gaseous ReH, name: rhenium monohydride; binary-encounter-Bethe (BEB) theory on G0W0 levels//ωB97X-D3(BJ) (remark: not checked against measurements); electron-impact total ionization cross section (TICS) at 50 eV 7.79 Å²; electron-impact total ionization cross section (TICS) at 70 eV 7.71 Å²; electron-impact total ionization cross section (TICS) at 100 eV 7.18 Å²; electron-impact total ionization cross section (TICS) at 200 eV 5.45 Å²; electron-impact total ionization cross section (TICS) at 500 eV 3.12 Å²; electron-impact total ionization cross section (TICS) at 1000 eV 1.87 Å²
gaseous Co(CO)(NO)(N2), name: carbonyl(dinitrogen)(nitrosyl)cobalt; binary-encounter-Bethe (BEB) theory on G0W0 levels//ωB97X-D3(BJ) (remark: not checked against measurements; spin-contaminated); electron-impact total ionization cross section (TICS) at 50 eV 11.6 Å²; electron-impact total ionization cross section (TICS) at 70 eV 13.0 Å²; electron-impact total ionization cross section (TICS) at 100 eV 13.5 Å²; electron-impact total ionization cross section (TICS) at 200 eV 12.0 Å²; electron-impact total ionization cross section (TICS) at 500 eV 7.89 Å²; electron-impact total ionization cross section (TICS) at 1000 eV 5.03 Å²
gaseous Ni(dmap)2, name: bis(1-dimethylamino-2-propoxo)nickel; binary-encounter-Bethe (BEB) theory on G0W0 levels//ωB97X-D3(BJ) (remark: not checked against measurements); electron-impact total ionization cross section (TICS) at 50 eV 39.3 Å²; electron-impact total ionization cross section (TICS) at 70 eV 42.3 Å²; electron-impact total ionization cross section (TICS) at 100 eV 42.0 Å²; electron-impact total ionization cross section (TICS) at 200 eV 34.7 Å²; electron-impact total ionization cross section (TICS) at 500 eV 21.2 Å²; electron-impact total ionization cross section (TICS) at 1000 eV 13.1 Å²
gaseous TiO(OH), name: hydroxooxotitanium; binary-encounter-Bethe (BEB) theory on G0W0 levels//ωB97X-D3(BJ) (remark: not checked against measurements); electron-impact total ionization cross section (TICS) at 50 eV 7.58 Å²; electron-impact total ionization cross section (TICS) at 70 eV 8.22 Å²; electron-impact total ionization cross section (TICS) at 100 eV 8.28 Å²; electron-impact total ionization cross section (TICS) at 200 eV 7.00 Å²; electron-impact total ionization cross section (TICS) at 500 eV 4.35 Å²; electron-impact total ionization cross section (TICS) at 1000 eV 2.70 Å²
gaseous VMe2, name: dimethylvanadium; binary-encounter-Bethe (BEB) theory on G0W0 levels//ωB97X-D3(BJ) (remark: not checked against measurements); electron-impact total ionization cross section (TICS) at 50 eV 11.4 Å²; electron-impact total ionization cross section (TICS) at 70 eV 11.8 Å²; electron-impact total ionization cross section (TICS) at 100 eV 11.5 Å²; electron-impact total ionization cross section (TICS) at 200 eV 9.13 Å²; electron-impact total ionization cross section (TICS) at 500 eV 5.41 Å²; electron-impact total ionization cross section (TICS) at 1000 eV 3.30 Å²
gaseous Ru(MeCp)(dmpd), name: (2,4-dimethylpentadienyl)(methylcyclopentadienyl)ruthenium; binary-encounter-Bethe (BEB) theory on G0W0 levels//ωB97X-D3(BJ) (remark: not checked against measurements); electron-impact total ionization cross section (TICS) at 50 eV 40.8 Å²; electron-impact total ionization cross section (TICS) at 70 eV 42.5 Å²; electron-impact total ionization cross section (TICS) at 100 eV 40.9 Å²; electron-impact total ionization cross section (TICS) at 200 eV 32.1 Å²; electron-impact total ionization cross section (TICS) at 500 eV 18.7 Å²; electron-impact total ionization cross section (TICS) at 1000 eV 11.3 Å²
gaseous IrCp(vtms), name: (cyclopentadienyl)(vinyltrimethylsilane)iridium; binary-encounter-Bethe (BEB) theory on G0W0 levels//ωB97X-D3(BJ) (remark: not checked against measurements); electron-impact total ionization cross section (TICS) at 50 eV 39.2 Å²; electron-impact total ionization cross section (TICS) at 70 eV 40.5 Å²; electron-impact total ionization cross section (TICS) at 100 eV 38.7 Å²; electron-impact total ionization cross section (TICS) at 200 eV 30.0 Å²; electron-impact total ionization cross section (TICS) at 500 eV 17.3 Å²; electron-impact total ionization cross section (TICS) at 1000 eV 10.4 Å²
gaseous TiCpMe, name: (cyclopentadienyl)(methyl)titanium; binary-encounter-Bethe (BEB) theory on G0W0 levels//ωB97X-D3(BJ) (remark: not checked against measurements); electron-impact total ionization cross section (TICS) at 50 eV 19.4 Å²; electron-impact total ionization cross section (TICS) at 70 eV 20.2 Å²; electron-impact total ionization cross section (TICS) at 100 eV 19.5 Å²; electron-impact total ionization cross section (TICS) at 200 eV 15.3 Å²; electron-impact total ionization cross section (TICS) at 500 eV 8.96 Å²; electron-impact total ionization cross section (TICS) at 1000 eV 5.43 Å²
gaseous TiCp2, name: bis(cyclopentadienyl)titanium; binary-encounter-Bethe (BEB) theory on G0W0 levels//ωB97X-D3(BJ) (remark: not checked against measurements); electron-impact total ionization cross section (TICS) at 50 eV 28.0 Å²; electron-impact total ionization cross section (TICS) at 70 eV 29.2 Å²; electron-impact total ionization cross section (TICS) at 100 eV 28.2 Å²; electron-impact total ionization cross section (TICS) at 200 eV 22.2 Å²; electron-impact total ionization cross section (TICS) at 500 eV 13.0 Å²; electron-impact total ionization cross section (TICS) at 1000 eV 7.86 Å²
gaseous Zr(OH)3, name: trihydroxozirconium; binary-encounter-Bethe (BEB) theory on G0W0 levels//ωB97X-D3(BJ) (remark: not checked against measurements); electron-impact total ionization cross section (TICS) at 50 eV 10.7 Å²; electron-impact total ionization cross section (TICS) at 70 eV 11.5 Å²; electron-impact total ionization cross section (TICS) at 100 eV 11.5 Å²; electron-impact total ionization cross section (TICS) at 200 eV 9.50 Å²; electron-impact total ionization cross section (TICS) at 500 eV 5.79 Å²; electron-impact total ionization cross section (TICS) at 1000 eV 3.56 Å²
gaseous Co(CO)4, name: tetracarbonylcobalt; binary-encounter-Bethe (BEB) theory on G0W0 levels//ωB97X-D3(BJ) (remark: not checked against measurements); electron-impact total ionization cross section (TICS) at 50 eV 13.3 Å²; electron-impact total ionization cross section (TICS) at 70 eV 15.1 Å²; electron-impact total ionization cross section (TICS) at 100 eV 15.7 Å²; electron-impact total ionization cross section (TICS) at 200 eV 14.0 Å²; electron-impact total ionization cross section (TICS) at 500 eV 9.15 Å²; electron-impact total ionization cross section (TICS) at 1000 eV 5.81 Å²
gaseous Rh(Me-amd)2, name: bis(N,N'-dimethylacetamidinato)rhodium; binary-encounter-Bethe (BEB) theory on G0W0 levels//ωB97X-D3(BJ) (remark: not checked against measurements); electron-impact total ionization cross section (TICS) at 50 eV 39.6 Å²; electron-impact total ionization cross section (TICS) at 70 eV 41.6 Å²; electron-impact total ionization cross section (TICS) at 100 eV 40.3 Å²; electron-impact total ionization cross section (TICS) at 200 eV 32.0 Å²; electron-impact total ionization cross section (TICS) at 500 eV 18.8 Å²; electron-impact total ionization cross section (TICS) at 1000 eV 11.4 Å²
gaseous Ni(CO)2(thf), name: dicarbonyl(tetrahydrofuran)nickel; binary-encounter-Bethe (BEB) theory on G0W0 levels//ωB97X-D3(BJ) (remark: not checked against measurements); electron-impact total ionization cross section (TICS) at 50 eV 21.0 Å²; electron-impact total ionization cross section (TICS) at 70 eV 23.1 Å²; electron-impact total ionization cross section (TICS) at 100 eV 23.4 Å²; electron-impact total ionization cross section (TICS) at 200 eV 20.2 Å²; electron-impact total ionization cross section (TICS) at 500 eV 12.8 Å²; electron-impact total ionization cross section (TICS) at 1000 eV 8.09 Å²
gaseous HfCp(NMe2)3, name: (cyclopentadienyl)tris(dimethylamido)hafnium; binary-encounter-Bethe (BEB) theory on G0W0 levels//ωB97X-D3(BJ) (remark: not checked against measurements); electron-impact total ionization cross section (TICS) at 50 eV 42.2 Å²; electron-impact total ionization cross section (TICS) at 70 eV 44.2 Å²; electron-impact total ionization cross section (TICS) at 100 eV 42.7 Å²; electron-impact total ionization cross section (TICS) at 200 eV 33.6 Å²; electron-impact total ionization cross section (TICS) at 500 eV 19.5 Å²; electron-impact total ionization cross section (TICS) at 1000 eV 11.8 Å²
gaseous Ru(CO)2(tBu-dad), name: dicarbonyl(1,4-di-tert-butyl-1,4-diazabutadiene)ruthenium; binary-encounter-Bethe (BEB) theory on G0W0 levels//ωB97X-D3(BJ) (remark: not checked against measurements; a ground state's spin is unsure); electron-impact total ionization cross section (TICS) at 50 eV 42.8 Å²; electron-impact total ionization cross section (TICS) at 70 eV 45.5 Å²; electron-impact total ionization cross section (TICS) at 100 eV 44.5 Å²; electron-impact total ionization cross section (TICS) at 200 eV 35.7 Å²; electron-impact total ionization cross section (TICS) at 500 eV 21.2 Å²; electron-impact total ionization cross section (TICS) at 1000 eV 12.9 Å²
gaseous Hf(NMe2)3(OAc), name: (acetato)tris(dimethylamido)hafnium; binary-encounter-Bethe (BEB) theory on G0W0 levels//ωB97X-D3(BJ) (remark: not checked against measurements); electron-impact total ionization cross section (TICS) at 50 eV 36.9 Å²; electron-impact total ionization cross section (TICS) at 70 eV 39.3 Å²; electron-impact total ionization cross section (TICS) at 100 eV 38.4 Å²; electron-impact total ionization cross section (TICS) at 200 eV 30.7 Å²; electron-impact total ionization cross section (TICS) at 500 eV 18.1 Å²; electron-impact total ionization cross section (TICS) at 1000 eV 11.0 Å²
gaseous Ru(CO)4(NMe3), name: tetracarbonyl(trimethylamine)ruthenium; binary-encounter-Bethe (BEB) theory on G0W0 levels//ωB97X-D3(BJ) (remark: not checked against measurements); electron-impact total ionization cross section (TICS) at 50 eV 27.2 Å²; electron-impact total ionization cross section (TICS) at 70 eV 29.5 Å²; electron-impact total ionization cross section (TICS) at 100 eV 29.4 Å²; electron-impact total ionization cross section (TICS) at 200 eV 24.3 Å²; electron-impact total ionization cross section (TICS) at 500 eV 14.7 Å²; electron-impact total ionization cross section (TICS) at 1000 eV 9.06 Å²
gaseous InCpMe, name: (cyclopentadienyl)(methyl)indium; binary-encounter-Bethe (BEB) theory on G0W0 levels//ωB97X-D3(BJ) (remark: not checked against measurements); electron-impact total ionization cross section (TICS) at 50 eV 20.0 Å²; electron-impact total ionization cross section (TICS) at 70 eV 20.8 Å²; electron-impact total ionization cross section (TICS) at 100 eV 20.0 Å²; electron-impact total ionization cross section (TICS) at 200 eV 15.8 Å²; electron-impact total ionization cross section (TICS) at 500 eV 9.33 Å²; electron-impact total ionization cross section (TICS) at 1000 eV 5.69 Å²
gaseous SnEt3, name: triethyltin; binary-encounter-Bethe (BEB) theory on G0W0 levels//ωB97X-D3(BJ) (remark: not checked against measurements); electron-impact total ionization cross section (TICS) at 50 eV 22.9 Å²; electron-impact total ionization cross section (TICS) at 70 eV 23.5 Å²; electron-impact total ionization cross section (TICS) at 100 eV 22.3 Å²; electron-impact total ionization cross section (TICS) at 200 eV 17.1 Å²; electron-impact total ionization cross section (TICS) at 500 eV 9.74 Å²; electron-impact total ionization cross section (TICS) at 1000 eV 5.83 Å²
gaseous TaCl2Br, name: bromodichlorotantalum; binary-encounter-Bethe (BEB) theory on G0W0 levels//ωB97X-D3(BJ) (remark: not checked against measurements; a ground state's spin is unsure); electron-impact total ionization cross section (TICS) at 50 eV 15.8 Å²; electron-impact total ionization cross section (TICS) at 70 eV 16.2 Å²; electron-impact total ionization cross section (TICS) at 100 eV 15.3 Å²; electron-impact total ionization cross section (TICS) at 200 eV 11.6 Å²; electron-impact total ionization cross section (TICS) at 500 eV 6.61 Å²; electron-impact total ionization cross section (TICS) at 1000 eV 3.95 Å²
gaseous ZrMeF2, name: difluoro(methyl)zirconium; binary-encounter-Bethe (BEB) theory on G0W0 levels//ωB97X-D3(BJ) (remark: not checked against measurements); electron-impact total ionization cross section (TICS) at 50 eV 9.41 Å²; electron-impact total ionization cross section (TICS) at 70 eV 10.2 Å²; electron-impact total ionization cross section (TICS) at 100 eV 10.2 Å²; electron-impact total ionization cross section (TICS) at 200 eV 8.56 Å²; electron-impact total ionization cross section (TICS) at 500 eV 5.28 Å²; electron-impact total ionization cross section (TICS) at 1000 eV 3.27 Å²
gaseous Nb(NtBu)(OH)2, name: (tert-butylimido)dihydroxoniobium; binary-encounter-Bethe (BEB) theory on G0W0 levels//ωB97X-D3(BJ) (remark: not checked against measurements); electron-impact total ionization cross section (TICS) at 50 eV 22.2 Å²; electron-impact total ionization cross section (TICS) at 70 eV 23.6 Å²; electron-impact total ionization cross section (TICS) at 100 eV 23.1 Å²; electron-impact total ionization cross section (TICS) at 200 eV 18.6 Å²; electron-impact total ionization cross section (TICS) at 500 eV 11.0 Å²; electron-impact total ionization cross section (TICS) at 1000 eV 6.70 Å²
gaseous Zr(OiPr), name: isopropoxozirconium; binary-encounter-Bethe (BEB) theory on G0W0 levels//ωB97X-D3(BJ) (remark: not checked against measurements); electron-impact total ionization cross section (TICS) at 50 eV 17.2 Å²; electron-impact total ionization cross section (TICS) at 70 eV 17.4 Å²; electron-impact total ionization cross section (TICS) at 100 eV 16.5 Å²; electron-impact total ionization cross section (TICS) at 200 eV 12.8 Å²; electron-impact total ionization cross section (TICS) at 500 eV 7.39 Å²; electron-impact total ionization cross section (TICS) at 1000 eV 4.46 Å²
gaseous AlH(OEt), name: ethoxohydridoaluminium; binary-encounter-Bethe (BEB) theory on G0W0 levels//ωB97X-D3(BJ) (remark: not checked against measurements); electron-impact total ionization cross section (TICS) at 50 eV 10.9 Å²; electron-impact total ionization cross section (TICS) at 70 eV 11.3 Å²; electron-impact total ionization cross section (TICS) at 100 eV 10.9 Å²; electron-impact total ionization cross section (TICS) at 200 eV 8.53 Å²; electron-impact total ionization cross section (TICS) at 500 eV 4.96 Å²; electron-impact total ionization cross section (TICS) at 1000 eV 2.99 Å²
gaseous Ga(acac)2, name: bis(acetylacetonato)gallium; binary-encounter-Bethe (BEB) theory on G0W0 levels//ωB97X-D3(BJ) (remark: not checked against measurements); electron-impact total ionization cross section (TICS) at 50 eV 32.3 Å²; electron-impact total ionization cross section (TICS) at 70 eV 34.7 Å²; electron-impact total ionization cross section (TICS) at 100 eV 34.3 Å²; electron-impact total ionization cross section (TICS) at 200 eV 28.2 Å²; electron-impact total ionization cross section (TICS) at 500 eV 17.1 Å²; electron-impact total ionization cross section (TICS) at 1000 eV 10.6 Å²
gaseous Ta(NMe2)4, name: tetrakis(dimethylamido)tantalum; binary-encounter-Bethe (BEB) theory on G0W0 levels//ωB97X-D3(BJ) (remark: not checked against measurements); electron-impact total ionization cross section (TICS) at 50 eV 40.8 Å²; electron-impact total ionization cross section (TICS) at 70 eV 42.6 Å²; electron-impact total ionization cross section (TICS) at 100 eV 41.1 Å²; electron-impact total ionization cross section (TICS) at 200 eV 32.3 Å²; electron-impact total ionization cross section (TICS) at 500 eV 18.8 Å²; electron-impact total ionization cross section (TICS) at 1000 eV 11.3 Å²